{"formula": "surface reaction (CH3)2NNH2* → N(CH3)2* + NH2* on Rh(111) precovered with 1.9 (Cp)/nm²", "case": "lateral cell area: 1.57 nm²", "xc": "optB88-vdW//rev-vdW-DF2", "remark": "the same calculation in rev-vdW-DF2 missed its lab check on clean surfaces' barriers; any barrier to entering the layer is left out", "apparent activation barrier, referenced to the gas-phase reactant [eV]": -1.05}
{"formula": "CH3CH2I* → C2H5* + I* on Mo(110) precovered with 2.7 CH2CHCH2/nm²", "case": "lateral cell area: 1.12 nm²", "xc": "optB88-vdW//rev-vdW-DF2", "remark": "the same calculation in rev-vdW-DF2 missed its lab check on clean surfaces' barriers; any barrier to entering the layer is left out", "apparent activation barrier, referenced to the gas-phase reactant [eV]": -0.94}